Hf (P6_3/mmc, #194), vanadium impurity atoms dissolved | r2SCAN (remark: this method missed its lab check on differences between solutes) | Q_vac (equilibrium, from the most stable site) 3.20 eV
Re (P6_3/mmc, #194), manganese impurity atoms dissolved | RPBE on r2SCAN geometries (remark: the same calculation in r2SCAN missed its lab check on differences between solutes) | Q_vac (equilibrium, from the most stable site) 4.57 eV
Ti (P6_3/mmc, #194), beryllium impurity atoms dissolved | optB86b-vdW on r2SCAN geometries (remark: the same calculation in r2SCAN missed its lab check on differences between solutes) | Q_vac (equilibrium, from the most stable site) 3.11 eV